When trigonal CoPtNi in P3m1 is calculated with EAM (force field), the G_Hill is 57.77 GPa, the Hill-averaged Young's modulus is 157.1 GPa, the elastic modulus C11 is 288.1 GPa, the elastic modulus C12 is 155.9 GPa, the elastic modulus C13 is 129.3 GPa and the elastic modulus C33 is 280.5 GPa.
We ran GGA-PBE on YScInN3 in Imm2 and found that its G_Hill is 95.03 GPa, its Hill-averaged Young's modulus is 239.6 GPa, its Poisson's ratio νH in the Hill approximation is 0.261, its longitudinal wave velocity of the polycrystalline aggregate is 6.920 km/s and its transverse sound velocity vt of the polycrystalline aggregate is 3.938 km/s.